{"formula": "CrIr3", "sg": "Pm-3m, cubic", "case": "-0.75% uniaxial deformation along [111]", "xc": "PET-OMat-S (machine-learned potential)", "volume [Å³/atom]": 13.8}
{"formula": "CdAl4As2P2S", "sg": "Pm", "case": "-1.5% biaxial strain in the (001) plane", "xc": "HSE06", "volume [Å³/atom]": 21.8}
{"formula": "Sn6Se5Te", "sg": "P-3m1, trigonal", "xc": "r2SCAN", "density [g/cm³]": 6.116, "mean distance to the nearest neighbour [Å]": 3.023, "lattice constant a [Å]": 4.291, "lattice constant c [Å]": 21.03, "mean distance from the Sn site to its 6 nearest neighbours [Å]": 3.035}
{"formula": "Co4NiCu3", "sg": "R-3m, rhombohedral", "case": "at p = 5 GPa", "xc": "PBEsol", "lattice constant a [Å]": 4.926, "lattice constant c [Å]": 12.07, "density [g/cm³]": 9.524, "mean distance to the nearest neighbour [Å]": 2.463, "shortest distance from Co to its first shell of neighbours [Å]": 2.463, "longest distance from Co to its first shell of neighbours [Å]": 2.464}